{"compound": "rubidium telluride", "space_group": "P4/nmm", "method": "r2SCAN", "min. optical phonon freq. at Γ (imag. as negative) [cm⁻¹]": 31.92}